{"compound": "EuMgBi2", "space_group": "I4/mmm", "method": "DFT-PBEsol", "atomic volume [Å³ per atom]": 28.8}
{"compound": "Co2PdFe9", "space_group": "P4/mmm", "method": "SevenNet-0 (machine-learned potential)", "atomic volume [Å³ per atom]": 12.1}